Relaxed structures from a DFT study of interstitial H in amorphous In-Si oxide (In:Si = 14:1)

They can include metastable forms and reference structures, such as a clean host or a free molecule. Learned potentials proposed many of the starting structures, and made any amorphous part.

A periodic cell (HIn56O92Si4, charge +1), relaxed in r2SCAN:
153
Lattice="12.6699 0 0 0 12.6699 0 0 0 12.6699" pbc="T T T"
In 10.904 3.77 0.008
O 6.097 9.754 0.01
O 10.777 1.643 0.152
In 2.995 7.521 0.193
O 8.649 10.954 0.176
In 1.629 3.782 0.269
In 5.138 4.418 0.309
O 7.23 4.143 0.632
O 8.314 7.049 0.64
O 3.223 10.102 0.742
O 12.503 4.872 0.782
In 7.981 9.073 0.871
O 7.909 1.741 1.048
O 4.119 6.011 1.218
O 12.473 9.93 1.236
In 10.671 11.166 1.415
O 4.946 2.7 1.501
In 1.503 11.048 1.696
In 4.979 9.9 1.831
O 12.585 12.558 1.781
O 9.811 4.075 1.874
O 1.753 7.372 1.894
In 12.409 7.973 1.855
In 8.101 5.383 1.988
O 1.605 2.825 2.086
In 9.829 1.743 2.196
O 9.682 9.49 2.36
O 2.634 0.281 2.626
In 6.67 2.348 2.608
O 11.021 6.695 2.594
O 6.919 9.632 2.618
O 9.621 12.374 2.683
In 3.452 2.322 2.854
O 4.941 11.687 2.956
In 11.518 4.7 3.095
In 3.221 6.339 3.054
O 4.486 8.166 3.096
In 0.522 1.297 3.237
O 11.519 2.538 3.259
O 7.877 6.814 3.423
O 2.614 10.579 3.502
O 6.955 4.204 3.583
Si 3.494 11.973 3.616
In 9.672 7.795 3.719
In 8.465 10.81 3.664
O 3.561 4.366 3.767
O 0.077 8.968 3.789
H 6.25 11.951 3.755
O 8.456 1.947 3.891
O 5.223 1.889 4.103
O 0.565 5.474 4.104
In 6.453 8.115 4.175
O 6.97 12.149 4.44
In 3.353 9.069 4.737
O 0.445 12.336 4.705
O 1.901 2.065 4.76
O 10.124 5.22 4.843
O 8.281 9.074 4.925
In 8.657 3.793 4.952
In 5.233 3.857 5.041
In 1.758 4.108 5.089
O 2.7 7.082 5.09
In 0.458 7.38 5.066
In 12.366 10.508 5.141
O 3.589 12.44 5.164
O 5.311 9.461 5.314
O 9.829 11.42 5.316
O 10.802 8.081 5.438
In 9.053 0.662 5.489
O 5.723 6.574 5.686
In 5.552 0.413 5.755
O 1.542 9.483 5.976
In 1.624 0.459 6.246
O 9.815 2.451 6.191
O 6.993 4.291 6.262
O 3.475 4.599 6.365
In 9.576 9.623 6.523
In 10.35 6.358 6.648
O 5.031 2.287 6.689
O 0.586 3.782 6.823
Si 6.732 5.833 6.791
O 7.508 0.781 6.979
In 3.891 6.613 6.985
O 12.634 6.929 7.005
O 8.121 6.604 7.061
O 11.631 10.311 7.132
In 5.806 9.618 7.271
O 12.421 0.786 7.394
In 11.474 2.72 7.363
O 3.626 8.847 7.406
Si 2.261 9.79 7.417
O 5.45 11.66 7.413
O 2.419 11.387 7.521
O 7.926 10.071 7.737
In 3.341 3.138 7.799
O 2.529 1.274 7.968
O 10.967 4.883 8.001
O 10.052 8.047 8.05
O 5.727 5.788 8.067
In 6.513 2.374 8.152
In 0.552 5.316 8.291
In 12.044 8.502 8.468
In 11.653 11.89 8.608
In 7.384 12.031 8.598
O 2.744 6.223 8.706
O 1.363 9.285 8.672
In 3.919 12.371 8.743
O 7.795 3.693 8.931
In 8.155 7.941 8.94
O 6.122 8.409 8.943
O 4.713 3.418 9.342
O 1.772 3.736 9.293
O 9.606 12.219 9.34
O 5.758 0.794 9.35
O 10.754 2.609 9.372
In 9.663 4.391 9.616
O 0.215 6.889 9.674
In 1.237 1.733 9.823
In 6.502 4.944 9.949
In 2.299 7.91 9.906
O 11.517 10.033 9.879
O 4.062 10.71 10.049
O 8.36 6.096 10.082
O 12.307 0.417 10.213
In 3.338 4.848 10.375
O 7.217 10.972 10.38
O 2.98 0.653 10.509
In 10.039 1.228 10.713
In 5.567 9.382 10.691
In 9.487 10.631 10.816
O 8.803 8.691 10.851
In 4.706 1.791 11.062
O 3.955 8.087 11.12
O 10.876 5.331 11.2
O 5.115 5.614 11.223
O 8.056 1.104 11.377
O 6.352 2.975 11.456
O 9.08 3.376 11.603
In 0.019 6.41 11.734
In 9.579 6.952 11.706
O 1.288 8.355 11.723
In 12.553 9.888 11.734
O 0.6 2.408 11.76
O 1.997 5.695 11.818
In 3.365 11.564 11.808
O 3.475 3.358 11.95
O 11.096 11.497 12.069
O 1.311 11.566 12.216
In 7.003 12.095 12.166
O 5.064 0.066 12.328
Si 7.744 2.656 12.286
In 12.587 0.518 12.397
O 11.38 7.905 12.454

A periodic cell (HIn56O92Si4, charge +1), relaxed in HSE06:
153
Lattice="12.6699 0 0 0 12.6699 0 0 0 12.6699" pbc="T T T"
In 10.844 3.81 0.034
O 6.084 9.697 0.004
O 10.79 1.677 0.131
In 2.993 7.381 0.148
O 8.622 10.952 0.15
In 1.615 3.732 0.251
In 5.145 4.388 0.286
O 7.234 4.201 0.59
O 8.342 7.09 0.645
O 12.511 4.847 0.692
O 3.236 10.216 0.766
In 7.967 9.097 0.887
O 7.935 1.819 1.085
O 4.15 5.974 1.22
O 12.502 9.921 1.268
In 10.692 11.146 1.433
O 4.972 2.707 1.524
In 1.515 11.083 1.679
In 4.976 9.91 1.815
O 12.601 12.568 1.772
O 9.804 4.126 1.894
O 1.79 7.319 1.874
In 12.468 7.958 1.858
In 8.076 5.405 1.979
O 1.628 2.825 2.087
In 9.834 1.734 2.198
O 9.664 9.519 2.362
In 6.676 2.347 2.642
O 11.078 6.714 2.638
O 6.909 9.664 2.615
O 9.624 12.371 2.65
O 2.634 0.299 2.652
In 3.466 2.332 2.846
O 4.907 11.662 2.981
In 3.27 6.335 3.05
O 4.498 8.175 3.083
In 0.526 1.308 3.229
O 11.518 2.541 3.224
In 11.466 4.703 3.161
O 7.883 6.845 3.4
O 2.573 10.592 3.53
O 6.967 4.206 3.582
Si 3.471 11.972 3.638
In 9.679 7.825 3.688
In 8.446 10.853 3.669
O 3.565 4.37 3.786
O 0.12 8.921 3.824
H 6.197 11.947 3.761
O 8.467 1.948 3.909
O 5.212 1.91 4.117
O 0.54 5.428 4.132
In 6.467 8.143 4.169
O 6.924 12.172 4.423
In 3.357 9.058 4.707
O 0.435 12.34 4.727
O 1.862 2.067 4.771
O 10.107 5.204 4.863
O 8.287 9.098 4.896
In 8.64 3.796 4.96
In 5.23 3.856 5.053
In 1.758 4.095 5.102
O 2.706 7.074 5.073
In 0.457 7.32 5.061
In 12.512 10.469 5.163
O 3.581 12.454 5.178
O 5.294 9.429 5.333
O 9.727 11.466 5.341
O 10.773 8.067 5.423
In 9.034 0.696 5.536
O 5.716 6.592 5.678
In 5.541 0.417 5.766
O 1.611 9.47 5.993
O 9.811 2.473 6.202
O 6.981 4.321 6.245
In 1.606 0.476 6.254
O 3.465 4.58 6.374
In 9.587 9.641 6.485
In 10.333 6.374 6.644
O 5.058 2.288 6.701
O 0.548 3.803 6.821
Si 6.722 5.857 6.777
O 7.501 0.786 7.015
In 3.879 6.602 6.979
O 12.632 6.94 7
O 8.109 6.619 7.06
O 11.643 10.329 7.099
In 5.808 9.608 7.276
O 12.42 0.803 7.417
In 11.46 2.733 7.377
O 3.654 8.819 7.449
Si 2.303 9.771 7.443
O 5.459 11.649 7.412
O 2.438 11.366 7.546
O 7.93 10.062 7.707
In 3.353 3.115 7.799
O 2.542 1.258 7.955
O 10.941 4.911 8.003
O 5.712 5.809 8.048
O 10.061 8.074 8.021
In 6.505 2.361 8.196
In 0.541 5.32 8.278
In 12.045 8.513 8.459
In 11.649 11.894 8.609
In 7.387 12.001 8.582
O 2.73 6.199 8.697
O 1.378 9.249 8.666
In 3.934 12.35 8.745
O 7.759 3.719 8.944
In 8.178 7.976 8.926
O 6.152 8.43 8.958
O 4.708 3.399 9.338
O 1.767 3.703 9.269
O 5.761 0.776 9.359
O 10.705 2.634 9.358
O 9.615 12.223 9.364
In 9.636 4.421 9.61
O 0.201 6.875 9.664
In 1.252 1.7 9.815
In 6.491 5.007 9.921
In 2.281 7.871 9.906
O 11.563 10.046 9.873
O 8.342 6.129 10.072
O 4.076 10.71 10.068
O 12.277 0.436 10.202
In 3.323 4.797 10.36
O 7.223 10.962 10.361
O 2.998 0.638 10.486
In 10.026 1.266 10.708
In 5.542 9.361 10.697
O 8.878 8.707 10.802
In 9.507 10.646 10.828
In 4.709 1.774 11.065
O 3.927 8.073 11.12
O 10.829 5.353 11.202
O 5.083 5.583 11.201
O 8.07 1.116 11.424
O 6.337 2.951 11.486
O 9.069 3.387 11.597
In 0.004 6.383 11.716
In 9.581 6.986 11.705
O 1.288 8.312 11.727
O 0.683 2.318 11.754
O 1.99 5.656 11.784
In 12.567 9.856 11.75
In 3.356 11.576 11.799
O 3.479 3.337 11.954
O 11.106 11.45 12.097
In 7.001 12.096 12.112
O 1.294 11.552 12.188
O 5.074 0.054 12.313
Si 7.741 2.679 12.302
In 12.564 0.494 12.379
O 11.408 7.89 12.471

A periodic cell (HIn56O92Si4, charge -1), relaxed in r2SCAN:
153
Lattice="12.6699 0 0 0 12.6699 0 0 0 12.6699" pbc="T T T"
O 10.762 1.644 0.123
In 2.97 7.56 0.149
O 6.063 9.798 0.078
In 1.617 3.787 0.22
O 8.612 10.958 0.187
In 5.12 4.473 0.296
O 7.219 4.138 0.631
O 8.294 7.045 0.618
O 12.506 4.897 0.754
O 3.229 10.125 0.752
In 7.924 9.064 0.894
O 7.875 1.709 0.984
O 4.159 6.12 1.226
O 12.453 9.914 1.216
In 10.646 11.151 1.421
O 4.92 2.776 1.501
In 1.473 11.041 1.695
O 9.827 4.076 1.832
O 12.544 12.555 1.77
O 1.759 7.437 1.878
In 12.4 7.968 1.868
In 4.945 9.945 1.921
O 1.589 2.807 2.015
In 8.135 5.368 1.976
In 9.83 1.719 2.163
O 9.608 9.504 2.345
O 2.593 0.298 2.596
In 6.678 2.362 2.553
O 10.971 6.708 2.553
O 6.863 9.565 2.673
O 9.575 12.356 2.658
In 3.421 2.345 2.84
In 11.531 4.725 3.066
In 3.222 6.414 3.067
O 4.878 11.678 3.094
In 0.503 1.305 3.217
O 11.522 2.562 3.181
O 4.518 8.226 3.244
O 7.917 6.819 3.383
O 2.49 10.599 3.511
O 7.056 4.169 3.554
Si 3.394 11.979 3.636
O 3.523 4.404 3.729
In 9.666 7.855 3.7
In 8.322 10.827 3.651
O 8.465 1.896 3.811
O 12.606 9.016 3.803
O 5.223 1.91 4.032
O 0.558 5.561 4.08
In 6.45 7.941 4.27
O 1.845 2.136 4.719
O 0.366 12.397 4.728
O 10.183 5.145 4.815
O 7.261 12.176 4.811
In 8.766 3.67 4.896
In 3.388 9.147 4.878
O 8.169 9.075 4.938
In 5.267 3.867 4.972
In 1.742 4.178 5.069
O 2.671 7.158 5.088
In 0.481 7.488 5.094
In 12.161 10.598 5.135
O 3.465 12.61 5.134
O 9.976 11.278 5.217
O 5.851 5.881 5.409
In 8.99 0.535 5.476
O 10.711 8.083 5.455
H 4.341 10.461 5.506
In 5.528 0.345 5.562
O 9.949 2.288 6.048
O 5.282 8.198 6.018
O 1.417 9.5 6.053
In 1.582 0.529 6.236
O 7.243 3.989 6.377
O 3.428 4.642 6.352
In 9.49 9.599 6.526
O 5.059 2.262 6.609
In 10.33 6.325 6.602
Si 6.853 5.564 6.695
O 0.547 3.799 6.782
O 8.136 6.512 6.918
In 4.06 6.636 6.919
O 12.574 6.935 6.982
O 7.706 0.814 7.189
O 11.546 10.308 7.188
In 11.459 2.711 7.347
In 5.656 9.633 7.398
O 5.442 11.684 7.369
O 12.466 0.814 7.5
Si 2.099 9.895 7.487
O 2.304 11.49 7.54
O 3.444 8.981 7.742
In 3.399 3.167 7.754
O 7.859 10.037 7.778
O 2.537 1.341 7.947
In 6.584 2.374 8.047
O 10.935 4.856 7.966
O 5.83 5.704 7.958
O 9.985 8 8.052
In 0.571 5.33 8.236
In 11.97 8.485 8.478
In 11.647 11.857 8.646
In 7.365 12.037 8.625
O 2.826 6.287 8.653
In 3.897 12.412 8.71
O 1.176 9.454 8.764
In 8.089 7.925 8.922
O 7.8 3.629 9.044
O 6.075 8.383 9.041
O 5.695 0.844 9.305
O 4.71 3.48 9.322
O 1.766 3.775 9.259
O 10.773 2.616 9.376
O 9.613 12.198 9.382
In 9.661 4.399 9.606
O 0.235 6.882 9.615
In 1.193 1.751 9.752
In 2.407 8.059 9.759
In 6.482 4.925 9.929
O 11.415 9.986 9.925
O 8.344 6.098 10.056
O 4.087 10.77 10.062
O 12.304 0.396 10.23
In 3.322 4.91 10.334
O 7.184 11.011 10.416
O 2.939 0.682 10.494
In 10.025 1.229 10.689
In 5.58 9.426 10.755
In 9.456 10.616 10.841
O 8.725 8.689 10.861
In 4.684 1.83 11.002
O 3.961 8.133 11.112
O 10.874 5.351 11.175
O 5.113 5.652 11.201
O 8.03 1.138 11.314
O 6.321 3.003 11.457
O 9.077 3.399 11.608
O 1.307 8.375 11.618
O 0.56 2.428 11.713
In 0.039 6.442 11.666
In 9.566 6.968 11.687
In 12.544 9.881 11.716
O 2.002 5.709 11.827
In 3.362 11.61 11.817
O 3.471 3.402 11.912
O 11.081 11.49 12.084
O 1.305 11.569 12.22
In 7.003 12.162 12.199
O 5.054 0.126 12.324
Si 7.727 2.676 12.252
In 12.577 0.522 12.387
O 11.387 7.902 12.425
In 10.921 3.776 12.651

A periodic cell (HIn56O92Si4, charge -1), relaxed in HSE06:
153
Lattice="12.6699 0 0 0 12.6699 0 0 0 12.6699" pbc="T T T"
In 10.861 3.819 0.011
O 10.775 1.68 0.101
In 2.963 7.422 0.108
O 6.052 9.755 0.077
In 1.611 3.743 0.197
O 8.593 10.96 0.165
In 5.12 4.447 0.271
O 7.216 4.2 0.602
O 8.318 7.089 0.636
O 12.517 4.875 0.661
O 3.257 10.272 0.774
In 7.914 9.092 0.911
O 7.909 1.793 1.023
O 4.168 6.078 1.228
O 12.486 9.915 1.246
In 10.671 11.139 1.439
O 4.945 2.789 1.519
In 1.489 11.089 1.672
O 12.563 12.576 1.753
O 9.819 4.138 1.854
O 1.787 7.402 1.864
In 12.444 7.97 1.884
In 4.945 9.98 1.917
O 1.607 2.815 2.015
In 8.105 5.394 1.981
In 9.833 1.718 2.162
O 9.602 9.527 2.351
O 2.598 0.318 2.617
In 6.684 2.371 2.58
O 11.017 6.729 2.591
O 9.584 12.357 2.633
O 6.861 9.623 2.671
In 3.43 2.36 2.824
O 11.522 2.574 3.141
In 11.486 4.737 3.134
In 3.258 6.412 3.065
O 4.863 11.677 3.147
In 0.504 1.32 3.208
O 4.529 8.244 3.232
O 7.904 6.855 3.376
O 2.465 10.61 3.509
O 7.062 4.173 3.563
O 3.518 4.407 3.745
In 9.666 7.874 3.681
In 8.328 10.863 3.661
Si 3.371 11.98 3.655
O 8.479 1.899 3.817
O 12.596 8.992 3.846
O 5.209 1.923 4.034
O 0.534 5.537 4.118
In 6.456 7.995 4.262
O 1.803 2.134 4.73
O 0.356 12.393 4.724
O 10.154 5.138 4.834
O 7.265 12.218 4.822
In 8.752 3.663 4.908
In 3.374 9.149 4.856
O 8.165 9.111 4.918
In 5.261 3.863 4.979
In 1.732 4.162 5.082
O 2.679 7.157 5.069
In 0.49 7.465 5.106
In 12.179 10.595 5.153
O 9.973 11.294 5.226
O 3.439 12.61 5.152
O 5.828 5.861 5.419
In 5.497 0.327 5.528
In 8.996 0.543 5.505
O 10.659 8.071 5.456
H 4.31 10.45 5.513
O 9.957 2.294 6.04
O 5.294 8.189 6.01
O 1.433 9.489 6.059
In 1.552 0.525 6.238
O 7.244 3.993 6.381
O 3.415 4.611 6.359
In 9.489 9.597 6.51
O 5.1 2.239 6.609
In 10.308 6.331 6.609
Si 6.844 5.563 6.695
O 0.501 3.813 6.779
O 8.121 6.512 6.918
In 4.059 6.617 6.901
O 12.558 6.939 6.982
O 11.543 10.314 7.191
O 7.794 0.802 7.26
O 5.452 11.664 7.349
In 11.441 2.709 7.361
In 5.648 9.609 7.402
O 12.441 0.807 7.486
Si 2.118 9.877 7.49
O 2.301 11.473 7.558
In 3.428 3.129 7.744
O 3.465 8.976 7.743
O 7.861 10.024 7.756
O 2.54 1.324 7.927
In 6.619 2.346 8.049
O 10.905 4.869 7.971
O 5.817 5.71 7.952
O 9.984 8.011 8.048
In 0.552 5.323 8.226
In 11.965 8.485 8.483
O 2.826 6.277 8.639
In 7.364 11.996 8.609
In 11.641 11.859 8.655
In 3.912 12.391 8.692
O 1.193 9.402 8.751
In 8.103 7.946 8.932
O 7.773 3.646 9.053
O 6.096 8.403 9.059
O 1.766 3.75 9.229
O 5.705 0.83 9.284
O 4.708 3.461 9.315
O 10.724 2.631 9.366
O 9.632 12.195 9.431
In 9.635 4.422 9.605
O 0.219 6.855 9.61
In 1.229 1.725 9.751
In 2.393 8.018 9.762
In 6.467 4.955 9.91
O 11.458 9.988 9.937
O 8.32 6.119 10.059
O 4.103 10.779 10.07
O 12.304 0.409 10.207
In 3.309 4.861 10.307
O 7.184 10.994 10.397
O 2.975 0.673 10.461
In 10.002 1.262 10.689
O 8.785 8.7 10.833
In 5.554 9.416 10.764
In 9.489 10.619 10.86
In 4.707 1.821 10.978
O 3.933 8.135 11.123
O 10.827 5.373 11.179
O 5.078 5.625 11.178
O 8.035 1.153 11.365
O 6.314 2.997 11.479
O 9.065 3.414 11.607
O 1.305 8.331 11.624
O 0.648 2.344 11.703
In 0.022 6.416 11.658
In 9.565 6.993 11.699
In 12.564 9.852 11.738
O 1.997 5.67 11.787
In 3.361 11.636 11.799
O 3.478 3.378 11.906
O 11.095 11.456 12.113
In 7.001 12.152 12.143
O 1.294 11.559 12.186
O 5.073 0.129 12.298
Si 7.724 2.705 12.273
In 12.559 0.502 12.36
O 11.411 7.889 12.447

A periodic cell (HIn56O92Si4, charge +1), relaxed in r2SCAN:
153
Lattice="12.6699 0 0 0 12.6699 0 0 0 12.6699" pbc="T T T"
O 6.078 9.768 0.009
O 10.728 1.575 0.116
O 8.668 10.868 0.108
In 2.987 7.67 0.222
In 1.603 3.797 0.266
In 5.032 4.521 0.349
O 7.188 4.413 0.562
O 8.335 7.054 0.714
O 3.22 10.028 0.734
O 12.473 4.863 0.813
O 7.871 1.865 0.905
In 7.958 9.059 0.894
O 4.106 6.14 1.23
O 12.443 9.92 1.234
In 10.627 11.157 1.382
O 4.984 2.767 1.491
In 1.469 11.036 1.709
O 9.777 4.053 1.804
O 12.553 12.557 1.776
O 1.719 7.413 1.91
In 12.366 7.968 1.886
In 4.976 9.966 1.87
O 1.612 2.833 2.066
In 8.139 5.414 2.091
In 9.817 1.742 2.172
O 9.642 9.518 2.368
O 2.63 0.299 2.582
In 6.674 2.264 2.613
O 10.942 6.692 2.583
O 6.905 9.638 2.634
O 9.494 12.378 2.561
In 3.453 2.335 2.822
O 4.945 11.716 3.016
In 11.499 4.709 3.057
In 3.192 6.391 3.072
O 4.47 8.211 3.131
In 0.523 1.31 3.218
O 11.522 2.552 3.176
O 6.967 4.161 3.532
O 7.848 6.836 3.507
O 2.595 10.59 3.465
Si 3.472 11.99 3.592
O 3.558 4.391 3.737
In 9.642 7.853 3.714
In 8.378 10.874 3.658
O 8.432 1.891 3.847
O 12.647 9.01 3.806
O 5.205 1.857 4.061
O 0.529 5.519 4.113
In 6.428 8.158 4.23
O 1.902 2.1 4.74
In 3.327 9.112 4.749
O 0.477 12.364 4.659
O 10.096 5.142 4.812
In 8.642 3.711 4.943
O 8.277 9.113 4.943
In 5.201 3.83 5.02
O 7.326 12.098 4.999
In 1.725 4.137 5.076
O 2.68 7.106 5.107
In 0.428 7.448 5.096
In 12.214 10.621 5.087
O 3.519 12.451 5.146
O 10.058 11.349 5.211
O 10.767 8.001 5.445
O 5.277 9.497 5.361
In 5.537 0.33 5.637
In 9.006 0.579 5.588
O 5.719 6.587 5.698
O 1.528 9.493 5.958
O 9.871 2.382 6.101
In 1.623 0.467 6.229
O 6.948 4.274 6.219
O 3.456 4.605 6.347
In 9.623 9.619 6.498
H 7.63 11.109 6.507
O 4.997 2.249 6.628
In 10.324 6.291 6.607
O 0.56 3.764 6.822
Si 6.714 5.807 6.785
In 3.883 6.626 6.973
O 12.583 6.901 7.015
O 8.135 6.512 7.088
O 11.669 10.245 7.137
O 7.652 0.905 7.258
In 5.681 9.771 7.332
O 7.833 10.583 7.328
O 12.413 0.741 7.355
In 11.463 2.661 7.36
Si 2.206 9.801 7.416
O 5.333 11.785 7.385
O 3.596 8.878 7.453
O 2.329 11.4 7.556
In 3.321 3.136 7.774
O 2.483 1.294 7.986
O 10.919 4.851 8.005
O 9.955 8.122 8.03
In 6.44 2.389 8.128
O 5.723 5.8 8.075
In 0.513 5.289 8.29
In 12.004 8.452 8.47
In 11.761 11.818 8.599
O 2.728 6.219 8.687
O 1.321 9.254 8.66
O 6.253 8.486 8.839
In 3.865 12.411 8.755
O 7.756 3.719 8.873
In 7.486 12.308 8.914
In 8.16 7.714 9.003
O 4.682 3.45 9.328
O 1.749 3.742 9.3
O 9.751 12.043 9.253
O 5.639 0.852 9.398
O 10.737 2.544 9.376
In 9.627 4.313 9.619
O 0.191 6.853 9.68
In 1.235 1.752 9.849
In 2.29 7.903 9.882
O 11.56 9.954 9.905
In 6.444 4.877 9.951
O 4.06 10.711 10.036
O 12.368 0.382 10.207
O 8.329 5.989 10.194
O 7.186 10.775 10.288
In 3.303 4.855 10.369
O 2.954 0.669 10.567
In 10.034 1.108 10.684
In 5.561 9.345 10.65
O 8.853 8.59 10.831
In 9.526 10.543 10.773
O 8.059 0.618 10.888
In 4.715 1.783 11.132
O 3.96 8.071 11.081
O 10.873 5.272 11.204
O 5.081 5.612 11.221
O 6.405 2.968 11.431
O 9.048 3.303 11.591
In 0.019 6.387 11.742
O 1.297 8.345 11.702
In 12.564 9.87 11.749
O 0.499 2.452 11.776
O 1.988 5.682 11.841
In 9.593 6.887 11.786
In 3.369 11.54 11.809
O 3.466 3.359 11.964
O 11.106 11.484 12.045
In 6.983 11.951 12.097
O 1.324 11.55 12.25
O 5.079 0.024 12.351
In 12.579 0.495 12.39
Si 7.678 3.042 12.428
O 11.394 7.862 12.483
In 10.963 3.68 12.629

A periodic cell (HIn56O92Si4, charge +1), relaxed in HSE06:
153
Lattice="12.6699 0 0 0 12.6699 0 0 0 12.6699" pbc="T T T"
O 6.079 9.748 0.012
O 10.743 1.618 0.095
O 8.666 10.851 0.103
In 1.591 3.756 0.248
In 2.976 7.596 0.195
In 5.016 4.507 0.326
O 7.165 4.439 0.565
O 12.474 4.835 0.749
O 8.353 7.082 0.708
O 3.23 10.081 0.738
O 7.88 1.911 0.933
In 7.949 9.071 0.924
O 4.116 6.125 1.227
O 12.469 9.914 1.252
In 10.644 11.143 1.396
O 4.985 2.79 1.511
In 1.486 11.057 1.681
O 9.758 4.1 1.832
O 12.572 12.564 1.761
O 1.741 7.391 1.907
In 12.401 7.965 1.897
In 4.972 9.975 1.865
O 1.625 2.836 2.065
In 8.108 5.44 2.086
In 9.811 1.736 2.172
O 9.638 9.536 2.379
O 9.508 12.376 2.547
O 2.626 0.309 2.585
In 6.673 2.299 2.623
O 10.983 6.707 2.616
O 6.9 9.678 2.639
In 3.453 2.347 2.819
O 4.917 11.699 3.043
O 11.517 2.561 3.136
In 11.463 4.716 3.111
In 3.228 6.395 3.071
O 4.48 8.223 3.129
In 0.519 1.319 3.207
O 6.974 4.179 3.539
O 7.848 6.885 3.473
O 2.563 10.595 3.47
Si 3.442 11.988 3.597
In 9.651 7.871 3.705
In 8.383 10.899 3.67
O 8.431 1.902 3.842
O 3.559 4.399 3.757
O 12.627 8.991 3.843
O 5.196 1.873 4.057
O 0.504 5.498 4.15
In 6.435 8.188 4.231
O 1.863 2.105 4.744
In 3.327 9.113 4.737
O 0.451 12.375 4.668
O 10.075 5.136 4.827
In 8.632 3.708 4.943
O 8.278 9.138 4.931
In 5.199 3.827 5.028
O 7.322 12.138 4.996
In 1.715 4.129 5.092
O 2.684 7.108 5.094
In 0.43 7.43 5.104
In 12.228 10.62 5.1
O 3.489 12.465 5.142
O 10.051 11.361 5.223
O 5.264 9.481 5.374
O 10.731 7.989 5.451
In 5.505 0.317 5.602
In 9.002 0.584 5.609
O 5.713 6.603 5.694
O 1.552 9.489 5.957
O 9.875 2.383 6.085
In 1.599 0.472 6.23
O 6.943 4.296 6.202
O 3.447 4.582 6.357
In 9.623 9.62 6.487
H 7.634 11.122 6.527
O 5.047 2.238 6.628
In 10.309 6.295 6.612
O 0.508 3.78 6.816
Si 6.705 5.823 6.775
In 3.873 6.615 6.966
O 12.573 6.908 7.015
O 8.122 6.524 7.089
O 11.668 10.252 7.138
O 7.733 0.891 7.327
In 5.679 9.775 7.335
O 7.835 10.581 7.328
O 5.319 11.783 7.346
O 12.408 0.747 7.372
In 11.441 2.66 7.37
Si 2.22 9.786 7.419
O 3.607 8.865 7.461
O 2.329 11.383 7.571
In 3.359 3.109 7.772
O 2.503 1.281 7.962
O 10.89 4.869 8.012
O 9.954 8.138 8.022
In 6.471 2.352 8.139
O 5.708 5.811 8.058
In 0.501 5.285 8.279
In 12.001 8.452 8.474
O 1.331 9.215 8.647
In 11.763 11.817 8.607
O 2.724 6.206 8.681
In 3.884 12.392 8.738
O 6.271 8.512 8.846
O 7.731 3.727 8.881
In 7.527 12.294 8.947
In 8.167 7.728 8.997
O 4.69 3.434 9.323
O 1.756 3.714 9.268
O 9.773 12.029 9.293
O 5.659 0.832 9.39
O 10.689 2.559 9.365
In 9.6 4.333 9.619
O 0.182 6.829 9.674
In 1.268 1.719 9.838
In 6.423 4.898 9.925
In 2.286 7.875 9.878
O 11.6 9.953 9.916
O 4.082 10.714 10.039
O 12.36 0.392 10.193
O 8.303 6.008 10.185
O 7.188 10.767 10.295
In 3.284 4.813 10.356
O 2.988 0.648 10.533
In 10.036 1.131 10.685
In 5.554 9.34 10.655
O 8.91 8.597 10.79
In 9.558 10.542 10.797
O 8.083 0.601 10.91
In 4.731 1.765 11.118
O 3.946 8.077 11.083
O 10.831 5.29 11.208
O 5.05 5.585 11.196
O 6.391 2.963 11.456
O 9.021 3.33 11.602
In 0.01 6.361 11.731
O 1.301 8.316 11.696
O 0.599 2.365 11.759
O 1.983 5.655 11.827
In 9.595 6.916 11.78
In 12.585 9.85 11.763
In 3.376 11.541 11.795
O 3.471 3.337 11.956
O 11.122 11.458 12.071
In 6.987 11.928 12.083
O 1.326 11.541 12.223
O 5.095 0.012 12.332
In 12.574 0.482 12.374
Si 7.661 3.065 12.444
O 11.42 7.843 12.499
In 10.884 3.731 12.669
